Computed values

Crystal; Space group; Method; Result
C2H9N2O5PTi; P21/c, #14; r2SCAN+U+rVV10 shifted to the HSE06 gap; "589 nm refractive index for polarization 43° off the c-axis 1.73; refractive index n at 32° from [100] (λ = 589 nm) 1.76; b-axis refractive index at 589 nm 1.90"
C8H20NiO8; P-1, #2; r2SCAN+rVV10 shifted to the HSE06 gap; "energy at which direct absorption first reaches 1 per micrometre 6.29 eV; theoretical offset of the absorption onset above the band gap 0.19 eV; energy at which direct absorption first reaches 10 per micrometre 7.42 eV; linear absorption coefficient (direct transitions, 589 nm) 0.00 per μm; theoretical maximum power conversion efficiency of a 0.5 μm thick solar cell from direct absorption 0.0 %"
Mn3FeGe2; Ibam, #72; r2SCAN meta-GGA; "number of electrons in occupied 4p states per Ge atom 3.4; occupied Ge 4p band center relative to the Fermi level -3.81 eV"
K4MgZnSn2; C2/m; r2SCAN shifted to the HSE06 gap; "static refractive index n(0) 3.23; high-frequency dielectric constant ε_∞ 10.5; refractive index at 589 nm 4.01; long-wavelength birefringence 0.818; birefringence at 589 nm 1.422; energy at which direct absorption first reaches 1 per micrometre 0.92 eV"
CaAg10Al2; Fmmm, #69; r2SCAN meta-GGA; V/N 18.4 Å^3/atom
CaZn2(AsO4)2·4H2O; Pc, #7; HSE06 hybrid DFT; theoretical band gap E_g 5.32 eV
YTiRuSi2; I-4m2, #119; r2SCAN meta-GGA; V/N 17.1 Å^3/atom
Cs2Na2CeO4; C2/m, #12; r2SCAN meta-GGA; "hole effective mass m_h* at 23° to the [101] axis 4.2 m_0; m_h* along b 12 m_0; hole effective mass m_h* at 15° to the [10−1] axis 26 m_0"
La5SbTe5; C2/m; r2SCAN+rVV10; "shear modulus G 24.9 GPa; Young's modulus E 63.4 GPa; Poisson coefficient 0.27; D_calc 5.98 g/cm³; inverse volume compressibility 46.6 GPa; universal elastic anisotropy index 2.4"
MgRhCu; Imma; r2SCAN meta-GGA; "number of electrons in occupied 4d states per Rh atom 8.7; occupied Rh 4d band center relative to the Fermi level -2.29 eV; number of electrons in occupied 3d states per Cu atom 9.7; occupied Cu 3d band center relative to the Fermi level -3.03 eV"
C11H10ClCuN3O2; P-1; r2SCAN+rVV10; "C44 12.0 GPa; C55 5.0 GPa; C66 10.6 GPa; C14 -1.7 GPa; C15 0.3 GPa; C16 -1.0 GPa"
PaMo2O8; Cm, #8; r2SCAN shifted to the HSE06 gap; "refractive index n for 589 nm light polarised normal to (001) 2.19; n_a(589 nm) 2.41; b-axis refractive index at 589 nm 2.59"
Sr2PdHfO6; Fm-3m; r2SCAN + spin-orbit coupling; "valence-band spin splitting Δ_v 0.00 meV; linear-in-k valence-band spin-splitting parameter 0.00 eV Å; spin splitting of the conduction band 0.00 meV; k-linear conduction-band spin-splitting coefficient 0.00 eV Å"
La2Pd4AgAs3; P-4m2, #115; r2SCAN meta-GGA; "real dielectric function ε_1(633 nm) 3.2; imaginary part of the dielectric function at 633 nm 12"
Cs2NaMnF6; C2/m, #12; r2SCAN+U; "C11 64.3 GPa; C12 25.1 GPa; C13 23.8 GPa; C22 63.0 GPa; C23 23.6 GPa; C33 67.0 GPa"
Sr2Pt3GaAl4; P-4m2, #115; r2SCAN meta-GGA; "unscreened free-carrier plasma energy ħω_p 4.88 eV; minimum unscreened plasma energy over polarizations 2.97 eV; lowest bulk plasmon energy 13.93 eV; negative of the ratio of the real to the imaginary part of the permittivity at 633 nm 0.65; solar absorptance α_s (opaque) 32 %; luminous transmittance of a 10 nm thick film 28 %"